r2SCAN meta-GGA predicts that Ti-for-Si substitution at the Si-terminated CoSi2(111)/N-terminated TaN(0001) (WC-type) CSL interface (substituting on the most open Si site, one solute atom per 0.86 nm², matched at 7:12 surface cells, rotated by 10.9°, TaN strained by -2.2% and -2.2%) (remark: not checked against measurements; an idealized interface, with no sites tried inside the TaN; a lower structure may exist; the clean interface may be only metastable) has a segregation energy from a substitutional site in bulk CoSi2 (negative if bound) of -0.51 eV.
r2SCAN meta-GGA gives Ru substituting for Co at the Σ3 (112)[1-10] symmetric tilt boundary in fluorite CoSi2 (one solute per 1.04 nm² of boundary area) (remark: not checked against measurements) a segregation energy from a substitutional site in bulk CoSi2 (negative if bound) (most stable site) of -1.02 eV.
r2SCAN meta-GGA predicts that Ru substituting for Si at the coincidence interface of Si-terminated CoSi2(111) with β-Si3N4(0001) (substituting for Si 2.3 Å from the interface plane, one solute atom per 0.49 nm², matched at 4:1 surface cells, rotated by 0°, Si3N4 strained by -1.2% and -1.2%) (remark: not checked against measurements; an idealized interface, with no sites tried inside the Si3N4; depends on the coverage, as the cell is narrow) has a segregation energy from a substitutional site in bulk CoSi2 (negative if bound) of -0.01 eV.